Calculated properties

Crystal  Space group  Functional  Cell volume per atom [A^3/atom]
Ta4VC2N3  P3m1  HSE06 hybrid DFT  10.5
orthorhombic GaMoHf  Imma  r2SCAN+SOC  17.2